First-principles data

formula, symmetry, functional, result
AuGe12Si16P3, P1, DFT (r2SCAN), electron density-of-states effective mass 0.47 m0; N_C (300 K) 8.1e+18 cm⁻³; energy separation between the two lowest conduction bands 0.24 eV; hole mass 0.47 m0; effective hole mass for density of states calculations 0.60 m0; effective density of states at the valence band edge at 300 K 1.2e+19 cm⁻³
ZnSnF6, P-31c, DFT (r2SCAN), electron density-of-states effective mass 0.52 m0; N_C (300 K) 9.4e+18 cm⁻³; energy separation between the two lowest conduction bands 1.55 eV; hole mass 5.2 m0; effective hole mass for density of states calculations 11 m0; effective density of states at the valence band edge at 300 K 9.7e+20 cm⁻³
Sr2Hf3S8, C2/m, r2SCAN+rVV10, electron density-of-states effective mass 1.8 m0; N_C (300 K) 6e+19 cm⁻³; energy separation between the two lowest conduction bands 0.05 eV; hole mass 1.8 m0; effective hole mass for density of states calculations 5.0 m0; effective density of states at the valence band edge at 300 K 2.8e+20 cm⁻³
Y2Pa2Se7, Imm2, DFT (r2SCAN), electron density-of-states effective mass 2.2 m0; N_C (300 K) 8.2e+19 cm⁻³; gap to the next-higher conduction band in the same spin channel 0.00 eV; hole mass 5.2 m0; effective hole mass for density of states calculations 6.6 m0; effective density of states at the valence band edge at 300 K 4.2e+20 cm⁻³
K2CaHfSe4, P2/m, r2SCAN+rVV10, electron density-of-states effective mass 1.2 m0; N_C (300 K) 3.4e+19 cm⁻³; energy separation between the two lowest conduction bands 1.31 eV; hole mass 0.55 m0; effective hole mass for density of states calculations 0.78 m0; effective density of states at the valence band edge at 300 K 1.7e+19 cm⁻³
K3NaO(NO2)2, Immm, DFT (r2SCAN), electron density-of-states effective mass 7.4 m0; N_C (300 K) 5.1e+20 cm⁻³; energy separation between the two lowest conduction bands 0.01 eV; hole mass 2.7 m0; effective hole mass for density of states calculations 10 m0; effective density of states at the valence band edge at 300 K 8.1e+20 cm⁻³
CrTaO4, P2/c, r2SCAN+U, electron density-of-states effective mass 1.9 m0; N_C (300 K) 6.4e+19 cm⁻³; gap to the next-higher conduction band in the same spin channel 0.05 eV; hole mass 5.1 m0; effective hole mass for density of states calculations 4.6 m0; effective density of states at the valence band edge at 300 K 2.5e+20 cm⁻³
In2S3, Fddd, DFT (r2SCAN), electron density-of-states effective mass 1.4 m0; N_C (300 K) 4.3e+19 cm⁻³; energy separation between the two lowest conduction bands 0.00 eV; hole mass 1.3 m0; effective hole mass for density of states calculations 2.9 m0; effective density of states at the valence band edge at 300 K 1.2e+20 cm⁻³
orthorhombic FeAlO3, -, r2SCAN+U, electron density-of-states effective mass 9.4 m0; N_C (300 K) 7.2e+20 cm⁻³; gap to the next-higher conduction band in the same spin channel 0.00 eV; separation between the spin-up and spin-down conduction band minima 0.14 eV; hole mass 3.4 m0; effective hole mass for density of states calculations 2.0 m0
Ni(VO)2(PO4)2·4H2O, I4/m, r2SCAN+U, electron density-of-states effective mass 6.5 m0; N_C (300 K) 4.1e+20 cm⁻³; gap to the next-higher conduction band in the same spin channel 0.00 eV; separation between the spin-up and spin-down conduction band minima 0.74 eV; hole mass 9.1 m0; effective hole mass for density of states calculations 5.3 m0
CeHfV2O6, P1, r2SCAN+U, electron density-of-states effective mass 10 m0; N_C (300 K) 8.3e+20 cm⁻³; gap to the next-higher conduction band in the same spin channel 0.94 eV; effective hole mass for density of states calculations 37 m0; effective density of states at the valence band edge at 300 K 5.8e+21 cm⁻³; E(VB) − E(VB−1) in the spin channel of the valence-band maximum 0.21 eV
Na2BaPa2O7, I4/mmm, DFT (r2SCAN), electron density-of-states effective mass 12 m0; N_C (300 K) 1.1e+21 cm⁻³; energy separation between the two lowest conduction bands 0.00 eV; hole mass 1.5 m0; effective hole mass for density of states calculations 3.1 m0; effective density of states at the valence band edge at 300 K 1.4e+20 cm⁻³